Simulation summary

Task: estimate the DFT-PBEsol result for C at the Σ9 (111)/(-1-15)[1-10] asymmetric tilt grain boundary in fcc Cu (boundary loaded with 1.0 solute atoms per nm²) (remark: the same calculation in r2SCAN missed its lab check; a lower structure may exist).
Answer: ΔE_seg of the lowest-energy segregation site vs. the most stable bulk Cu site (negative = favourable) -0.71 eV